We ran r²SCAN+rVV10 on the reaction Hf(OtBu)4 → Hf(OtBu)3* + OtBu* (Hf(OtBu)4 = tetrakis(tert-butoxo)hafnium) on clean W(110) surface (1.48 nm² cell) (remark: crowded by its periodic images) and found that its Hf–O separation at the saddle point for the bond that breaks is 3.37 angstrom and its lower bound on ν_imag of the transition state is 122 cm-1.

We ran r²SCAN+rVV10 on the reaction Hf(OiPr)4 → Hf(OiPr)3* + OiPr* (Hf(OiPr)4 = tetraisopropoxohafnium) on a-Al₂O₃ slab with 7.2 surface OH per nm² (2.22 nm² cell) (remark: an unconfirmed saddle; one patch of a glass that a learned potential made; other bonds change too; the saddle may be that of another motion; the slab has a lower form) and found that its Hf–O separation at the saddle point for the bond that forms is 2.31 angstrom, its O–Al separation at the saddle point for the bond that forms is 1.82 angstrom, its Hf–O separation at the saddle point for the bond that breaks is 2.45 angstrom and its lower bound on ν_imag of the transition state is 40 cm-1.